r²SCAN+D4 gives a neutral vacancy on the Al sublattice (site 1 of 3) in Ga4Al3N5P2 (space group Cm) (28-site supercell) (remark: doubtful) a net spin moment of the cell of 0.500 μB and a largest spin moment on one atom of 0.175 μB.
r2SCAN meta-GGA gives the (11-20) surface plane of NiAgCu4Al2 (space group R3m) (slab thickness = 8.3 Å) a work function of 4.79 eV.
vdW-DF2 gives a neutral Cu-on-Pt antisite defect in RuPt2CuAl2 (space group P-4m2) (24-site supercell) a density of states within about 0.4 eV of the Fermi level of 0.673 states/eV per atom.
vdW-DF-cx gives Zr6MnIn2 (space group P-62m) a calculated band gap of 0.00 eV.
HSE06 hybrid DFT predicts that the (100) surface plane of BaAg2SiSe2Te2 (space group C2) (slab thickness = 11.0 Å) (remark: doubtful: the cells may differ in a second way, such as a distortion that only some of them made, so their differences needn't come from the stated change) has an ionization potential of 5.56 eV.
GGA-PBEsol predicts that the (001) surface plane of Ta3Al (space group Cmcm) (slab thickness = 4.7 Å) has a surface energy of 2.41 J/m2.
PBEsol+SOC gives the (001) surface of Ni2PtF8 (space group C2/m) (4.2 Å film) (remark: not the ground state) a largest spin moment on one atom of 1.609 μB and a largest orbital moment on one atom, in size of 0.156 μB.
r2SCAN meta-GGA predicts that a neutral vacancy on the Pt sublattice (next to 2 Co, 8 Pt and 2 Sn) in CoPt6Sn (space group P4/mmm) (32-site supercell) has a density of states within about 0.4 eV of the Fermi level of 0.657 states/eV per atom, a spin polarisation near the Fermi level of -1.16 % and a largest spin moment on one atom of 2.426 μB.
BLYP gives Co replacing Ca in scheelite-type CaMoO4 (space group I4_1/a) (dopant: Co, 25%) a calculated gap between filled and empty levels of 0.592 eV.
GGA-PBEsol gives HfZrTi2N4 (space group R-3m) a formation energy of -1.88 eV/atom.
r2SCAN meta-GGA gives Ge substituting for Si in NbNiSi (space group P4/nmm) (1 in 8) a substitution energy of 0.73 eV.
r2SCAN meta-GGA predicts that Ag replacing Zn in MgNi4Zn (space group F-43m) (substituted fraction x = 1/4) has a substitution energy of 0.44 eV.
PET-OMat-S (machine-learned potential) predicts that a neutral Al vacancy (site 2 of 2) in GaAl3N4 (space group P-4m2) (32-atom cell, from the pure elements) has a formation energy of 8.20 eV.
MACE-MPA-0 (machine-learned potential) gives a neutral vacancy on the Ga sublattice (next to 1 As and 3 Sb) in In5Ga2AsSb6 (space group Cm) (42-atom supercell, elemental reference states) a formation energy of 1.73 eV.
DFT-LDA predicts that Pd2Au3Sn2 (space group C2/m) has a calculated band gap of 0.00 eV.
MGGAC predicts that Ga2Al6P6BiSb (space group Cm) has a calculated band gap of 0.36 eV.